Simulation summary

Q: What does rev-vdW-DF2 give for PdSeS [Pca21] (-1.5% uniaxial strain along [010])?
A: The strain-induced change in total energy is 0.393 meV atom⁻¹ and the σ_uniaxial (tensile > 0) is -0.150 GPa.

Q: What does PBEsol give for β-lithium arsenate (uniaxial [001] strain of -1.2%)?
A: The strain-induced change in total energy is 0.513 meV atom⁻¹ and the σ_uniaxial (tensile > 0) is -1.191 GPa.

Q: What does SevenNet-0 (machine-learned potential) give for ordered Hf0.5Zr0.5GeO4 [I-4] ((001) in-plane biaxial strain of -1%)?
A: The strain-induced change in total energy is 2.841 meV atom⁻¹ and the average in-plane stress (σ_xx + σ_yy)/2 (tensile > 0) is -4.262 GPa.

Q: What does PBE give for CeNi4Si [Cmmm] (+1.5% (001) biaxial strain, out-of-plane dimension fixed)?
A: The strain-induced change in total energy is 6.187 meV atom⁻¹ and the average in-plane stress (σ_xx + σ_yy)/2 (tensile > 0) is 4.531 GPa.

Q: What does MACE-MPA-0 (machine-learned potential) give for Fe2MnNi3 [P2/m] ((001) in-plane biaxial strain of +1%)?
A: The strain-induced change in total energy is 2.465 meV atom⁻¹ and the average in-plane stress (σ_xx + σ_yy)/2 (tensile > 0) is 3.341 GPa.

Q: What does PBE give for GaInO6Zn3 [R3m] (uniaxial [0001] strain of +3%)?
A: The strain-induced change in total energy is 5.527 meV atom⁻¹ and the σ_uniaxial (tensile > 0) is 5.164 GPa.

Task: estimate the LDA result for As5Ga3In3N [Pm] (uniaxial [001] strain of -1.6%).
Answer: strain-induced change in total energy 2.250 meV atom⁻¹ and σ_uniaxial (tensile > 0) -1.994 GPa

Q: What does MACE-MPA-0 (machine-learned potential) give for an ultrathin sheet of GeSSb2Te3 (-0.8% uniaxial strain along the shortest lattice vector)?
A: The strain-induced change in total energy is 0.275 meV atom⁻¹ and the uniaxial stress (tension positive) is -0.507 N/m.

Task: estimate the PET-OMat-S (machine-learned potential) result for Ti2GeSi3 [C2] (-4.5% biaxial strain in the (001) plane).
Answer: strain-induced change in total energy 57.14 meV atom⁻¹ and average in-plane stress (σ_xx + σ_yy)/2 (tensile > 0) -15.35 GPa

Task: estimate the CHGNet 0.3.0 (machine-learned potential) result for F3HgRb [Pm-3m] ((001) in-plane biaxial strain of +1%).
Answer: strain-induced change in total energy 0.633 meV atom⁻¹ and average in-plane stress (σ_xx + σ_yy)/2 (tensile > 0) 0.615 GPa

Task: estimate the SevenNet-0 (machine-learned potential) result for Mn4HgPb [P-6m2] (+2.4% biaxial strain in the (10-10) plane, other dimensions held).
Answer: strain-induced change in total energy 8.280 meV atom⁻¹ and average in-plane stress (σ_xx + σ_yy)/2 (tensile > 0) 2.869 GPa

Q: What does rigid-ion Morse (force field) give for ordered Zr0.5Ti0.5O2 [P2_12_12] ((010) in-plane biaxial strain of -1.5%)?
A: The strain-induced change in total energy is 7.124 meV atom⁻¹ and the average in-plane stress (σ_xx + σ_yy)/2 (tensile > 0) is -6.755 GPa.

Task: estimate the PBEsol result for Co5Fe7Ni2 [P2/m] ((001) in-plane biaxial strain of +2%) (remark: doubtful).
Answer: strain-induced change in total energy 7.194 meV atom⁻¹

Task: estimate the PBE+D3(BJ) result for BGaNP [P-6m2] ((0001) in-plane biaxial strain of -1.2%).
Answer: strain-induced change in total energy 8.107 meV atom⁻¹ and average in-plane stress (σ_xx + σ_yy)/2 (tensile > 0) -7.340 GPa

Q: What does SevenNet-0 (machine-learned potential) give for AlAsNi2 [Pmc2_1] (+3% (100) biaxial strain, out-of-plane dimension fixed)?
A: The strain-induced change in total energy is 20.26 meV atom⁻¹ and the average in-plane stress (σ_xx + σ_yy)/2 (tensile > 0) is 7.713 GPa.

Q: What does PET-OMat-S (machine-learned potential) give for Mo3N4Ti [P-6m2] (+1.5% (0001) biaxial strain, out-of-plane dimension fixed)?
A: The strain-induced change in total energy is 9.892 meV atom⁻¹ and the average in-plane stress (σ_xx + σ_yy)/2 (tensile > 0) is 10.12 GPa.

Task: estimate the PET-OMAD-S (machine-learned potential) result for K2AgGaCl6 [Fm-3m] (-0.5% biaxial strain in the (111) plane).
Answer: strain-induced change in total energy 0.164 meV atom⁻¹ and average in-plane stress (σ_xx + σ_yy)/2 (tensile > 0) -0.211 GPa

Q: What does PBE give for ordered Ta1.5Nb0.5VN3 [P321] ((0001) in-plane biaxial strain of +0.8%)?
A: The strain-induced change in total energy is 2.768 meV atom⁻¹ and the average in-plane stress (σ_xx + σ_yy)/2 (tensile > 0) is 5.096 GPa.

Q: What does Stillinger-Weber (force field) give for ordered CdS0.75Se0.25 [R3m] ((0001) in-plane biaxial strain of -1%)?
A: The strain-induced change in total energy is 2.133 meV atom⁻¹ and the average in-plane stress (σ_xx + σ_yy)/2 (tensile > 0) is -1.357 GPa.

Task: estimate the PET-OMat-S (machine-learned potential) result for AuPt [P-6m2] (+1% strain along [0001], no Poisson relaxation).
Answer: strain-induced change in total energy 1.162 meV atom⁻¹ and σ_uniaxial (tensile > 0) 2.183 GPa

Q: What does GFN1-xTB (tight binding) give for ordered PbSe0.5Te0.5 [Pmc2_1] ((100) in-plane biaxial strain of +3%)?
A: The strain-induced change in total energy is 6.552 meV atom⁻¹ and the average in-plane stress (σ_xx + σ_yy)/2 (tensile > 0) is 1.146 GPa.

Task: estimate the MACE-MPA-0 (machine-learned potential) result for Ba3N8O6P6 [P-3] (applied [1-100]–[11-20] shear of +1.5%).
Answer: strain-induced change in total energy 0.658 meV atom⁻¹ and shear stress 1.054 GPa

Task: estimate the MACE-MPA-0+D3(BJ) (machine-learned potential) result for In2GaAlO6 [Cm] (-3% uniaxial strain along [010]).
Answer: strain-induced change in total energy 7.468 meV atom⁻¹ and σ_uniaxial (tensile > 0) -6.957 GPa

Q: What does PET-MAD-S 1.6 (machine-learned potential) give for Sr2HfTiO6 [Amm2] (+2.4% shear strain between [001] and [100])?
A: The strain-induced change in total energy is 1.939 meV atom⁻¹ and the shear stress is 1.961 GPa.

Q: What does MACE-MPA-0 (machine-learned potential) give for B20 manganese monosilicide [P2_13] (uniaxial [110] strain of +1.2%)?
A: The strain-induced change in total energy is 1.506 meV atom⁻¹ and the σ_uniaxial (tensile > 0) is 3.411 GPa.

Task: estimate the PBEsol result for rhombohedral barium titanate ((0001) in-plane biaxial strain of +4.5%).
Answer: strain-induced change in total energy 43.83 meV atom⁻¹ and average in-plane stress (σ_xx + σ_yy)/2 (tensile > 0) 11.06 GPa

Task: estimate the LDA result for ordered Ga0.5Al0.5As0.5Sb0.5 [P3m1] ((0001) in-plane biaxial strain of -1.6%).
Answer: strain-induced change in total energy 6.218 meV atom⁻¹ and average in-plane stress (σ_xx + σ_yy)/2 (tensile > 0) -2.555 GPa

Q: What does PBEsol give for AlAs6In6P [Cm] ((010) in-plane biaxial strain of -1%)?
A: The strain-induced change in total energy is 1.788 meV atom⁻¹ and the average in-plane stress (σ_xx + σ_yy)/2 (tensile > 0) is -1.091 GPa.

Task: estimate the r²SCAN result for an ultrathin sheet of ordered SnSe0.5Te0.5 (both in-plane lattice constants changed by +2%).
Answer: strain-induced change in total energy 8.137 meV atom⁻¹ and avg. in-plane σ_2D (tension > 0) 1.284 N/m

Task: estimate the PET-OMAD-S (machine-learned potential) result for HfO5W [Pm] ((001) in-plane biaxial strain of +2%).
Answer: strain-induced change in total energy 10.18 meV atom⁻¹ and average in-plane stress (σ_xx + σ_yy)/2 (tensile > 0) 5.703 GPa

Task: estimate the PBEsol result for Ga2InO6Sc [P3m1] ((0001) in-plane biaxial strain of -0.5%).
Answer: strain-induced change in total energy 0.785 meV atom⁻¹ and average in-plane stress (σ_xx + σ_yy)/2 (tensile > 0) -1.929 GPa

Q: What does PET-OMAD-S (machine-learned potential) give for ordered Cd0.5Zn0.5SnO3 [R3] ((0001) in-plane biaxial strain of -2.4%)?
A: The strain-induced change in total energy is 14.01 meV atom⁻¹ and the average in-plane stress (σ_xx + σ_yy)/2 (tensile > 0) is -7.690 GPa.